Computed values

layered perovskite Sr3Ti2O7 (Ruddlesden-Popper) with 1 La and 1 Na in place of Sr for every 2 formula units, lowest arrangement found, stress-free, space group P1, the ideal Ruddlesden-Popper cell's axes a ≤ b by PBEsol (remark: the same calculation in PBEsol on the r2SCAN+rVV10 structure missed its lab check) → ion-clamped dielectric constant in the a direction 5.47, ion-clamped dielectric constant along b 5.47, ε∞ along c 5.01
ruthenium adatom on the Si termination of CsCl-type RuSi(210), non-reconstructed surface, lowest-γ termination by RPBE + transition-state theory with r²SCAN vibrations (remark: the same calculation in r2SCAN missed its lab check on pure metals' adatoms; uses lower magnetic states in which it wasn't relaxed; this ideal face wouldn't be stable in equilibrium) → log10 D_defect (cm²/s) at 300 °C, ∥ [001] -12.6, log10 of the mass-transfer surface diffusivity δs·Ds in cm^3/s along [001] at 100 °C, stoichiometric composition -37.5, log10 of the mass-transfer surface diffusivity δs·Ds in cm^3/s along [001] at 300 °C, stoichiometric composition -27.7, log10 of the mass-transfer surface diffusivity δs·Ds in cm^3/s along [001] at 400 °C, stoichiometric composition -24.9
Ga–Cs pair (neutral atoms, isolated), head-on impact, CM-frame energies, lowest electronic state obtained by scalar-relativistic ωB97M-V (remark: not checked against measurements) → r_min(E = 1 eV) 2.389 Å, r_min(E = 3 eV) 2.145 Å, r_min(E = 10 eV) 1.808 Å, r_min(E = 30 eV) 1.491 Å, r_min(E = 100 eV) 1.160 Å, r_min(E = 300 eV) 0.901 Å
CN substituting for S in freestanding monolayer 2H-WS2 by dielectric-dependent range-separated hybrid r²SCAN (remark: such values missed their lab check) → (+/0) thermodynamic transition level above the valence band edge 1.00 eV, (+/0) thermodynamic transition level below the conduction band edge 1.93 eV, charge-state transition energy E(+1/0) on the absolute vacuum scale -5.43 eV, (0/−) thermodynamic transition level above the valence band edge 2.13 eV, (0/−) thermodynamic transition level below the conduction band edge 0.79 eV, charge-state transition energy E(0/-1) on the absolute vacuum scale -4.30 eV
gaseous HfCl2(NEt2)⁻, singlet, anion of: dichloro(diethylamido)hafnium by ωB97X-D3(BJ) → Hirshfeld charge on Hf 0.04 e, Hirshfeld charge per Cl atom -0.35 e, NEt2 ligand charge (Hirshfeld) -0.34 e
alpha-quartz SiO2 (space group P3221), Mg-on-Si substitution neighboring a N-on-O substitution (MgSi–NO), charge +2, spin 1/2, about C1 symmetry, nucleus: Mg with 4 O at 1.82 to 2.14 Å, part of the defect, 2.88 Å from the atom with the most spin by HSE06 (remark: the isotropic part lacks core polarization) → isotropic HFCC of magnesium-25 -2.73 MHz, ²⁵Mg axial hyperfine parameter b (A∥ = a + 2b) -0.31 MHz
gaseous FeCl2(CO)3, name: tricarbonyldichloroiron by ωB97M-V//ωB97X-D3(BJ) (remark: a ground state's spin is unsure) → Fe 3d AO contribution to the ionized MO (vertical ionization) 91 %, RMS radius of the vertically ionized orbital 1.1 Å
the gas-phase dissociation Re(NH2)⁺ → Re⁺ + NH2 by ωB97M-V//ωB97X-D3(BJ) (remark: not checked against measurements; unsure, as CCSD(T) disagrees) → dissociation energy (T = 0 K) 3.26 eV
wurtzite ZnO (space group P63mc), N-on-O substitution neighboring a Zn monovacancy (NO–VZn), +1 charge state, S = 1, near-C1 symmetry by PBEsol on HSE06 geometries → net unpaired spin on all nitrogen atoms combined 0.79 electrons, net unpaired spin on all oxygen atoms combined 0.98 electrons, net unpaired spin on all zinc atoms combined 0.23 electrons
amorphous Si3N4 with 4.3 NH2 and 4.3 NH per nm², reaction [C11H19O2]* + Ru(EtCp)2 → EtCp* + [C11H19O2]Ru(EtCp) (Ru(EtCp)2 = bis(ethylcyclopentadienyl)ruthenium) at a full inhibitor layer of 2,2,6,6-tetramethyl-3,5-heptanedione (enol) (bound by Hthd + NH2* → C11H19O2* + NH3; 1.7 per nm²), less one molecule per cell,, 1.16 nm² cell by HSE06-D3(BJ)//r²SCAN+rVV10 (remark: not checked against measurements; crowded by its periodic images; from a constrained structure, not a true saddle; its edge-sharing tetrahedra may be unusually reactive; one patch of a glass that a learned potential made; the reference layer relaxed to a lower form; the slab has a lower form) → transition-state energy relative to the adsorbed state 7.76 eV
CH2CCH* → CHCCH* + H* on the Si-terminated TaSi2(10-12) surface by rev-vdW-DF2 (remark: this method missed its lab check; the surface itself rearranges) → activation energy from the adsorbed reactant 0.77 eV
the reaction CHCHCHC* → CHCHC* + CH* on Pt(111) by r²SCAN+rVV10//rev-vdW-DF2 (remark: the same calculation in rev-vdW-DF2 missed its lab check) → activation energy from the adsorbed reactant 1.09 eV